Calculated properties

At the HSE06 hybrid DFT level, the $\mathrm{Hg_{Cd}}$ defect (next to 3 S and 1 Te) in Zn$_{4}$Cd$_{2}$S$_{3}$Te$_{3}$ (space group P3m1, No. 156) (1 in 8) shows an energy of substitution of 1.0 eV.
According to DFT-LDA, 6R-TaSe2 (space group R3m) has a density of electronic states g(E) within roughly 0.4 eV on either side of the Fermi level of 0.580 states/eV per atom.
According to GGA-PBEsol, the neutral $\mathrm{Vac_{O}}$ defect in sodium palladium oxide (Na$_{2}$Pd$_{3}$O$_{4}$) (space group Immm, No. 71) (36-atom cell, from the pure elements) has a formation energy E$_{f}$ of 2.9 eV.
At the r2SCAN meta-GGA level, a neutral K vacancy in K2FeC4O4 (space group Fddd) (44-atom cell) shows a theoretical largest spacing between adjacent energy levels near the Fermi level of 2.986 eV and a theoretical energy of the lowest unoccupied state relative to the highest occupied state of 0.000 eV.
At the DFT-LDA level, the $\mathrm{N_{B}}$ defect (site 1 of 3) in yttrium boride (YB$_{4}$) (space group P4/mbm, No. 127) (1 in 32) shows a density of electronic states g(E) within roughly 0.4 eV on either side of the Fermi level of 0.133 states/eV per atom.
At the GGA-PBEsol level, a neutral Si-on-C antisite (site 2 of 2) in GeSi11C2 (space group Cm) (28-atom cell) shows a density of electronic states g(E) within roughly 0.4 eV on either side of the Fermi level of 0.076 states/eV per atom.
According to HSE12, niobium chromium nitride (NbCrN) (space group P4/nmm, No. 129) has a density of electronic states g(E) within roughly 0.4 eV on either side of the Fermi level of 0.280 states/eV per atom.
According to HSE06 hybrid DFT, the neutral $\mathrm{Va_{N}}$ defect (site 3 of 3) in VNb$_{4}$C$_{2}$N$_{3}$ (space group Amm2, No. 38) (50-atom cell, from the pure elements) (remark: doubtful: it includes the strain energy of another functional's geometry) has a formation energy E$_{f}$ of 2.8 eV.